ordered Hf<sub>0.8</sub>Zr<sub>0.2</sub>C [I4/m], (110) surface, 10.3 Å film
functional: HSEsol
remark: doubtful: it includes the strain energy of another functional's geometry
surface formation energy: 3.02 J/m^2

Ti<sub>2</sub>TeSe<sub>6</sub> [C2/m], free-standing 2D crystal, 3 layers
functional: MS-B86bl
calculated energy band gap: 0.19 eV

Sc<sub>5</sub>In<sub>2</sub>GaN<sub>8</sub> [Cm], neutral In-on-Sc antisite (site 3 of 5), 32-atom cell
functional: HSE06
calculated widest band gap in the vicinity of the Fermi level: 2.637 eV
calculated electronic gap between occupied and empty levels: 2.637 eV

Hf<sub>2</sub>TiNbSi<sub>8</sub> [C222], neutral Nb-on-Hf antisite, 36-atom cell
functional: rev-vdW-DF2
electronic DOS in a window of about ±0.4 eV centered on the Fermi energy: 0.262 states/eV per atom

C15 ScIr<sub>2</sub>, Y-for-Sc substitution, 1 in 8
functional: r2SCAN
substitutional energy: -0.19 eV

Ni2Si [I4/mmm]
functional: r2SCAN+rVV10
electronic DOS in a window of about ±0.4 eV centered on the Fermi energy: 0.512 states/eV per atom

Sr<sub>3</sub>HfAl<sub>2</sub>O<sub>9</sub> [P-3m1]
functional: MACE-MPA-0 (machine-learned potential)
C44: 71.84 GPa
VRH Poisson's ratio: 0.304

ordered AlAs<sub>0.875</sub>Sb<sub>0.125</sub> [Cm]
functional: r2SCAN
lattice parameter a: 13.45 Å
unit cell dimension b: 4.061 Å
lattice parameter c: 14.06 Å